Calculated properties

Compound & Case & Method & Remark & Result \\
\hline
Ge(111) with each topmost Ge atom capped by a single H & band of the Ge-Si stretch of Si bonded to three C and Ge (mixed with the skeletal bend at Si bonded to three C and Ge; one mode per cell) at the reacting site after the step Ge-H* + SiMe3(NMe2) → Ge-SiMe3* + HNMe2, cell area 1.2 nm² & GGA-PBEsol & the product may have lower forms & average length of the stretching bonds 2.428 Å \\
α-cristobalite SiO2(101) with 4.9 single silanols per nm² & band of the O-H stretch of weakly hydrogen-bonded OH bonded to Si (the lower in wavenumber of 2 such; 2 modes per cell) at the reacting site before the step O-H* + SiMe3(OEt) → O-SiMe2(OEt)* + CH4, 1.6 nm² cell & r2SCAN+rVV10 & - & average length of the stretching bonds 0.968 Å; Cartesian force constant of the bonded pair projected onto the bond axis 47.1 eV/Å²; length of the H···O hydrogen bond 2.30 Å \\